Task: estimate the Tersoff (force field) result for the neutral vacancy (V_Ge) (site 2 of 2) in R8 germanium (space group #148) (32-atom supercell, elemental reference states) (remark: doubtful: it relaxed to a cell whose proportions differ from the given one's by over 8%).
Answer: E_form 2.21 eV

Task: estimate the GGA-PBE result for a neutral Ga vacancy (site 3 of 5) in InGa5P2As4 (space group P3m1) (36-atom cell, from the pure elements) (remark: doubtful: it includes the strain energy of another functional's geometry).
Answer: E_form 1.15 eV

Q: What does SevenNet-0+D3(BJ) (machine-learned potential) give for a neutral interstitial H atom (H_i) in wurtzite boron nitride (B-rich environment, 36 atoms per supercell)?
A: The E_form is 1.41 eV.

Task: estimate the GGA-PBE result for a neutral Rh vacancy (V_Rh) in rutile rhodium dioxide (O-rich environment, 24 atoms per supercell).
Answer: E_form 2.30 eV

Task: estimate the GGA-PBEsol result for a neutral Ge vacancy (V_Ge) (site 6 of 9) in monoclinic SnGe9 (space group #8) (Sn-rich environment, 30 atoms per supercell) (remark: doubtful).
Answer: E_form 2.21 eV

Task: estimate the PBE+D3 result for a neutral Ca vacancy (V_Ca) in cubic calcium disilicide (space group #212) (Si-rich environment, 24 atoms per supercell) (remark: doubtful: it includes the strain energy of another functional's geometry).
Answer: E_form 1.49 eV

Task: estimate the GGA-PBEsol result for a neutral Si vacancy (site 8 of 8) in GeSi2 (space group P3m1) (48-atom cell, Ge-rich) (remark: doubtful: it includes the strain energy of another functional's geometry).
Answer: E_form 2.22 eV

Task: estimate the r2SCAN+rVV10 result for a neutral O vacancy (site 2 of 2) in PbSnO3 (space group Cmcm) (30-atom cell, from the pure elements) (remark: doubtful: it includes the strain energy of another functional's geometry).
Answer: E_form 4.50 eV

Q: What does MACE-MPA-0 (machine-learned potential) give for a neutral Cu vacancy (V_Cu) in cubic CuIn2O4 (space group #227) (28-atom supercell, elemental reference states)?
A: The E_form is 2.50 eV.

Task: estimate the r²SCAN result for a neutral Al vacancy (V_Al) in rhombohedral BAlSb2 (space group #160) (28-atom supercell, elemental reference states).
Answer: E_form 1.07 eV

Task: estimate the LAK result for a neutral Hf vacancy (V_Hf) (site 2 of 2) in tetragonal Hf3ZrO8 (space group #121) (24-atom supercell, elemental reference states) (remark: doubtful: it includes the strain energy of another functional's geometry).
Answer: E_form 17.29 eV

Task: estimate the PET-OMat-S (machine-learned potential) result for a neutral Ge vacancy (V_Ge) in monoclinic GeSi2N4 (space group #11) (28-atom supercell, elemental reference states).
Answer: E_form 8.77 eV

Q: What does SevenNet-l3i5+D3(BJ) (machine-learned potential) give for a neutral interstitial O atom (O_i) in monoclinic Ga2AlAs3 (space group #8) (30-atom supercell, elemental reference states)?
A: The E_form is -1.29 eV.

Task: estimate the r²SCAN result for a neutral O interstitial in Zr2Ga (space group I4/mcm) (24-atom cell, Zr-rich).
Answer: E_form -5.33 eV

Task: estimate the PET-OMat-S (machine-learned potential) result for a neutral C vacancy (site 5 of 6) in SnSiC2 (space group P3m1) (36-atom cell, from the pure elements).
Answer: E_form 2.20 eV

Q: What does GGA-PBEsol give for a neutral Si self-interstitial (Si_i) in orthorhombic disilicon dinitride oxide (space group #36) (30-atom supercell, elemental reference states)?
A: The E_form is 5.08 eV.